Simulation summary

* Ta3ScPb4O13 [R3m]: DFT-r2SCAN n(Ta 5d) per atom summed over filled states 2.3, centroid of the occupied Ta 5d PDOS (E_VBM = 0) -3.72 eV, n(O 2p) per atom summed over filled states 4.9, centroid of the occupied O 2p PDOS (E_VBM = 0) -2.27 eV
* SnHf2Y [Cmcm], recoil-free γ-ray resonance absorption by tin-119: DFT-r2SCAN Sn isomer shift relative to CaSnO3 or SnO2 1.70 mm/s, ΔEQ(Sn) -0.07 mm/s, Vzz(Sn) 0.83 ×10²¹ V/m², asymmetry parameter of the electric field gradient at Sn 0.75
* AlCoFeSi [Pmmm]: DFT-r2SCAN Vzz(Fe) -1.29 ×10²¹ V/m², asymmetry parameter of the electric field gradient at Fe 0.82, Vzz(Co) -1.68 ×10²¹ V/m², asymmetry parameter of the electric field gradient at Co 0.07, absolute value of the nuclear quadrupole coupling constant of cobalt 17.1 MHz, highest ν_NQR(Co) 3.66 MHz
* Bi2HoO4Br [P4/mmm]: r²SCAN shifted to the HSE06 gap ordinary-ray index of refraction at a wavelength of 589 nm 2.39, refractive index nc at 589 nm 2.30
* Rb6H4S [Cmcm]: r²SCAN+rVV10 Rb–H nearest-neighbor distance 2.84 angstrom, Rb–S nearest-neighbor distance 3.17 angstrom
* EuCl2 [Pnma]: r²SCAN+rVV10 average electron effective mass 0.71 mₑ
* Sr2BiFeO6 [I4/m]: r²SCAN+U average partial charge on strontium by Bader partitioning 1.64 e, average partial charge on bismuth by Bader partitioning 2.56 e, average partial charge on iron by Bader partitioning 1.96 e, average partial charge on oxygen by Bader partitioning -1.30 e
* CaSn3Se4 [Pm]: r²SCAN+rVV10 shear modulus of elasticity 21.0 GPa, Young's modulus 53.6 GPa, transverse contraction ratio 0.27, theoretical density 5.50 g/cc, hydrostatic bulk modulus 38.5 GPa, universal anisotropy index A^U 2.2
* MnCr7 [R-3m]: DFT-r2SCAN C11 225 GPa, C12 8.4 GPa, C13 11.2 GPa, C33 218 GPa, C44 111 GPa, C14 5.6 GPa
* Mg3RhAu2In3 [P-62m]: DFT-r2SCAN average partial charge on magnesium by Bader partitioning 1.59 e, average partial charge on rhodium by Bader partitioning -1.43 e, average partial charge on gold by Bader partitioning -1.74 e, average partial charge on indium by Bader partitioning 0.05 e
* SrBaAs2 [Cm]: r²SCAN+rVV10 threshold photon energy ħω_ib for interband absorption 0.66 eV, solar-weighted absorptance of an optically thick sample 68 %, luminous transmittance T_lum for a 10 nm thin film 50 %, width of the photon-energy range with hyperbolic dispersion 0.00 eV, interband ε2 averaged over 800–2500 nm 2.8
* UCa2K3S6 [C2/m]: r²SCAN+rVV10 Vzz(Ca) 0.99 ×10²¹ V/m², asymmetry parameter of the electric field gradient at Ca 0.09, absolute value of the nuclear quadrupole coupling constant of calcium 0.978 MHz, highest ν_NQR(Ca) 0.209 MHz
* W2MoB [Cmcm]: DFT-r2SCAN mean Bader atomic volume of tungsten 14.7 Å^3, mean Bader atomic volume of molybdenum 14.2 Å^3, mean Bader atomic volume of boron 9.4 Å^3
* Zn2Rh3Ti [Cmmm]: DFT-r2SCAN plasma energy ħω_p 3.59 eV, square root of the mean-square Fermi velocity 5.04 ×10⁵ m/s, ρλ 20.4 ×10⁻¹⁶ Ω m², smallest intraband plasma frequency 3.21 eV, maximum Drude plasma frequency 4.01 eV, best-axis ρλ 17.3 ×10⁻¹⁶ Ω m²
* GaLa6Sb2 [P-62m]: r²SCAN+rVV10 mean atomic volume 32.9 Å^3/atom
* Ga12PtTb4 [Im-3m]: DFT-r2SCAN Pt–Ga nearest-neighbor distance 2.55 angstrom, Ga–Ga nearest-neighbor distance 2.75 angstrom, Tb–Ga nearest-neighbor distance 3.03 angstrom